DFT results

When the Hf2TiO6(001) surface (P4_2/mnm) (d_slab = 18.7 Å) is calculated with r2SCAN+D3(BJ), the surface energy per unit area is 2.35 J m⁻². When the Sc2Ni2In(100) surface (P4/mbm) (d_slab = 3.5 Å) is calculated with DFT (r2SCAN), the surface energy per unit area is 1.53 J m⁻².